| crystal | symmetry | case | functional | atomic volume [Å^3/atom] |
|---|---|---|---|---|
| Ba3WS6 | Fm-3m | 4.5 GPa | DFT (PBEsol) | 26.1 |